1. (111)-oriented SmIr2B2 surface (Fddd, #70): RPBE adsorption energy of CH$_3$ calculated with the RPBE functional 0.26 eV, ΔE_C (RPBE) 2.32 eV, relative adsorption energy E$_{ad}$(C) − E$_{ad}$(CH$_3$) at the RPBE level 2.06 eV
2. TmRh6P4 (P-6), (20-21) surface: RPBE adsorption energy of CH$_3$ calculated with the RPBE functional 0.47 eV, ΔE_C (RPBE) 2.54 eV, relative adsorption energy E$_{ad}$(C) − E$_{ad}$(CH$_3$) at the RPBE level 2.08 eV
3. Rh$_2$ScGe (I4/mmm, tetragonal), (112)-oriented surface: RPBE adsorption energy of CH$_3$ calculated with the RPBE functional 0.90 eV, ΔE_C (RPBE) 2.86 eV, relative adsorption energy E$_{ad}$(C) − E$_{ad}$(CH$_3$) at the RPBE level 1.96 eV